Simulation summary

Crystal; Case; Method; Remark; Average Sc–ligand bond length [Å]; Effective coordination number of Sc; Average Ti–ligand bond length [Å]; Effective coordination number of Ti; Average V–ligand bond length [Å]; Effective coordination number of V
α-PbO2-type TiO2 with 1 Sc for Ti and 1 V for Ti in 16 formula units; lowest arrangement found, stress-free, space group P1; r²SCAN+rVV10; "not checked against measurements; the α-PbO2-type cell's phonons weren't tested"; 2.074; 5.9; 1.938; 5.5; 1.801; 4.5